## monoclinic B$_{2}$S$_{2}$Te$_{9}$ (space group C2)
r2SCAN+D3(BJ) results
remark: without LO-TO splitting
maximum zone-center phonon frequency (no LO-TO splitting): 544 cm-1

## In3Ga (space group I4/mmm)
optB88-vdW results
cell volume per atom: 26.5 Å³/atom

## hexagonal RuNiP (space group P$\bar{6}$2m)
DFT (PBEsol) results
C33: 380.3 GPa
C44: 107.4 GPa
ν (Hill average): 0.390
polycrystalline longitudinal sound velocity: 6.188 km/s
transverse acoustic velocity v$_{T}$ in polycrystalline form: 2.628 km/s
Θ$_{D}$ (elastic): 391.9 K

## monoclinic TiNi$_{4}$Ga (space group C2/m)
PET-OMat-S (machine-learned potential) results
cell volume per atom: 12.0 Å³/atom